First-principles data

crystal, method, "shortest interfacial Ta–N bond, adsorbate Ta to surface N [Å]", shortest bond from adsorbate Ta to surface Ta [Å], adsorbate Ta–I bond length [Å]
TaI adsorbed on the N-terminated (10-11) surface of ε-TaN, rev-vdW-DF2, 1.99, 2.82, 2.67